Ag₂SnSiTe₄ in Fmm2, neutral Te vacancy (site 1 of 2), 32-site supercell by DFT-r2SCAN -> mean outward relaxation of the nearest neighbours around the defect 0.725 Å, maximum atomic displacement in the host lattice 1.595 Å
(311)-oriented L12 Pt₃In surface in Pm3̄m, 6.0 Å slab by r2SCAN+SOC -> work function φ 4.92 eV
(100)-oriented RbSnCl₃ surface in P2₁/m, 22.0 Å slab by DFT-HSE06 -> ionization potential 6.34 eV
Mg2RuH6 in Fm-3m, (111) surface, 7.6 Å film by vdW-DF-C09 -> EA 2.20 eV
Mg5ZnGa4 in P4/mmm, (110) surface, 9.3 Å film by r2SCAN+SOC -> electronic density of states near the Fermi level (within about 0.2 eV) 0.363 states/eV per atom
In₃Ga₃N₂As₄ in Cm, neutral As vacancy (site 3 of 3), vs. pure elements, 36 atoms/cell by MS-B86bl (remark: doubtful: it includes the strain energy of another functional's geometry) -> energy of formation 2.59 eV
YTi2Pd9 in P4/mmm, Cu substituting for Pd (site 4 of 4), 1 in 18 by r2SCAN+rVV10 -> electronic density of states near the Fermi level (within about 0.4 eV) 0.255 states/eV per atom
(010)-oriented ZnSnAsSb surface in Cc, 4.3 Å slab by HISS+SOC -> ionization potential 5.47 eV
Pb3SnS4 in Pmn21, neutral Pb vacancy (site 1 of 2), 32-atom cell, from the pure elements by DFT-HSE06 -> energy of formation 1.30 eV
(100)-oriented Sc₂In₃GaN₆ surface in C2/m, 4.8 Å slab by DFT-r2SCAN (remark: doubtful) -> work function φ 3.98 eV
Sr2Mg5Si3 in P4mm, neutral Si vacancy (site 2 of 3), 30-atom cell by DFT-r2SCAN -> electronic density of states near the Fermi level (within about 0.4 eV) 0.245 states/eV per atom
InGaSSe in Pmn21, (100) surface, 7.7 Å film by DFT-PBEsol -> ionization potential 5.74 eV
SiN₂ in Pa3̄, Zn-for-Si substitution, 1 out of 16 by DFT-HSE06 -> theoretical widest band gap in the vicinity of the Fermi level 5.134 eV, theoretical energy gap between occupied and unoccupied states 0.788 eV, net magnetic moment of the simulation cell (spin only) 2 μ_B, maximum spin magnetic moment on a single atom 0.192 μ_B
(101̄0)-oriented EuCdSn surface in P6₃mc, 4.2 Å slab by DFT-r2SCAN -> net magnetic moment μ 2.36 μ_B/atom
H₆SeSBr₂ in R3m by RPA@r2SCAN -> H₃SBr–H₃SeBr mixing energy (R3m endmembers as reference) 3.257 meV/atom
Hf₄Co₇Ge₆ in Im3̄m, Nb-for-Hf substitution, 1 out of 8 by HISS (remark: doubtful: the cells may be in different spin or electronic states, so their differences needn't come from the stated change) -> electronic density of states near the Fermi level (within about 0.4 eV) 0.236 states/eV per atom